formula  symmetry  system  theory  remark  result
Cu(111) (clean surface)  -  HfCl4 adsorbed on a full inhibitor layer of methanesulfonic acid (bound by MeSO3H → CH3SO3* + ½ H2; 5.4 per nm²), 1.48 nm² surface unit cell, gas-phase pressure of 10 Pa  transition-state theory on r2SCAN+rVV10  not checked against measurements; the reference layer relaxed to a lower form; with estimated vibrations  log₁₀ of the equilibrium fractional surface coverage of the undissociated molecule at 250 °C, reactions excluded -2.7
bare Si(100)-p(2×2) surface with asymmetric dimers  -  one impact of a neutral 12 eV H atom, incident along the normal, aimed at a point 0.1 Å from the middle of the widest gap between the top atoms, on a line that passes 2.00 Å from Si 1.4 Å below the top and 0.10 Å from Si 2.7 Å below the top, slab at 0 K, depths below the host's highest atom, negative above it  r2SCAN molecular dynamics  one trajectory, not a mean  potential energy change at 59.5 fs 1.10 eV
MnP-type NiSi  Pnma, No. 62  vacancy-assisted diffusion of substitutional platinum on nickel sites, path: the lowest for long-range travel along one line  DFT (PBEsol)  a rival form or path lies close; not checked against measurements  migration volume ΔVm = ∂Em/∂P 3.1 Å3; rate of change of the diffusion barrier with equibiaxial tensile strain in the (001) plane -18 meV/%; dE_m/dε (uniaxial stress ∥ [100], tensile ε > 0) 22 meV/%
formation of [TaO(C₆H₄NO₂)(OH)₂(H₂O)] from [TaO(OH)₃(H₂O)₂] and C₆H₅NO₂ in aqueous solution with release of 2 H₂O  -  ligand, in any protonation state: picolinate  LC-ωPBE-D3(BJ)/SMD//B3LYP-D4 with no outer waters  not checked against measurements, and ωB97M-V/SMD's mean absolute error on binding constants is 8.1 log units  log K at 25 °C 8.6
gas-phase reaction GeF3(OH) → GeF2(OH) + F  -  -  ωB97M-V//PBE0-D3(BJ)  -  bond-breaking enthalpy at 298 K 514.5 kJ/mol; reaction Gibbs energy, ΔrG, at T = 298 K and p = 1 bar 471 kJ/mol; reaction Gibbs energy, ΔrG, at T = 500 K and p = 1 bar 440 kJ/mol; reaction Gibbs energy, ΔrG, at T = 700 K and p = 1 bar 410 kJ/mol
wurtzite GaN  P6₃mc, No. 186  point defect Fe_Ga, overall spin moment 5 μB when the defect charge is 0, 4 μB when it is -1  DFT (r2SCAN)  one charge would lose its carrier to a band; this level is far from its measurements; such energies were too low in their lab check  vertical optical ionization energy, electron to the conduction band, initial charge state -1 0.35 eV; Eem^vert (h⁺ capture, initial q = -1) 2.02 eV
SiO₂ (amorphous, 4.1 surface OH per nm²)  -  N atom (in a molecule with no bond to the surface; bonded to H and 2 Si; accepting an H bond from O, donating an H bond to O) of intact adsorbed SiMe3(NHSiMe3), 0.69 nm⁻² coverage  r2SCAN ΔSCF on r2SCAN+rVV10 geometries  not checked against measurements; one small patch, and a learned potential made the glass; the surface is metastable, as it has a lower form  core-level N 1s binding-energy shift (relative to N bonded to H and 2 Si in gaseous SiMe3(NHSiMe3)) 0.13 eV; initial-state part of the N 1s shift (relative to N bonded to H and 2 Si in gaseous SiMe3(NHSiMe3)) 0.89 eV; final-state (screening) part of the N 1s shift (relative to N bonded to H and 2 Si in gaseous SiMe3(NHSiMe3)) -0.76 eV
low-density non-crystalline InGaZnO₄ (mass density 5.53 g/cm³)  -  In atom (neighbours O at 2.06, 2.13, 2.14, 2.19 and 2.22 Å; nearest metal Ga at 3.00 Å; 3.96 Å from the defect) at an O vacancy (charge +2; the missing O was bonded to 3 In and 1 Ga; nearest metals In at 1.7 Å, Ga at 2.5 Å, In at 2.5 Å, In at 2.6 Å and Zn at 3.0 Å)  DFT (r2SCAN)  not checked against measurements; a learned potential made the glass; includes a lasting rearrangement of the glass; without the cell's charged background, about 0.2 eV higher per unit of positive charge; with the core hole its sign may differ  initial-state contribution to the In 1s binding energy shift from the average over In atoms in the defect-free film 0.25 eV; initial-state In 1s core-level shift (CLS) from the same atom's binding energy in the pristine structure 0.50 eV